Simulation summary

At the r2SCAN+rVV10 level, wurtzstannite Cu₂MnGeS₄ shows a calculated widest band gap in the vicinity of the Fermi level of 0.738 eV and a calculated gap between the highest occupied and lowest unoccupied levels of 0.738 eV. Measurements on it find a band gap of 1.9 eV.